{"compound": "otherwise H-covered Si(110)", "system": "reaction C2H2(g) → C2H2* (addition to dangling bonds; one C atom bonds to each site) at two top atoms that surface each other across a trough (bare Si and bare Si), 1.25 nm² cell", "method": "HSE06-D3(BJ)//r2SCAN+rVV10", "remark": "r2SCAN+rVV10 missed its lab check on barriers", "energy barrier measured from the adsorbed state [eV]": 0.08, "transition state energy with respect to the isolated reactants [eV]": -0.13, "reverse activation energy [eV]": 2.96, "overall energy barrier (largest rise from any state to a later one) [eV]": 0.08}
{"compound": "(101) surface of α-cristobalite SiO2 with a single-silanol density of 4.9 nm⁻²", "system": "etch step (*O)3SiBr + HCl(g) → (*O)3SiCl + HBr(g) (HCl replacing Br), 1.63 nm² cell", "method": "r2SCAN+rVV10", "remark": "this method missed its lab check on barriers", "activation energy E_a with respect to the adsorbed reactant state [eV]": 1.98, "barrier height relative to the separated reactants [eV]": 1.52, "reverse barrier height measured from the adsorbed product state [eV]": 1.88}
{"compound": "β-Si3N4(0001) surface terminated with 6.0 OH nm⁻² and 6.0 NH nm⁻²", "system": "reaction O-H* + Ru(EtCp)(NC4H4) → O-Ru(EtCp)* + pyrrole (Ru(EtCp)(NC4H4) = (ethylcyclopentadienyl)(pyrrolyl)ruthenium), 1.50 nm² cell", "method": "HSE06-D3(BJ)//r2SCAN+rVV10", "remark": "r2SCAN+rVV10 missed its lab check on barriers; the slab has a lower form", "reaction barrier from the adsorbed state [eV]": 1.26, "TS energy relative to separated reactants [eV]": 0.15}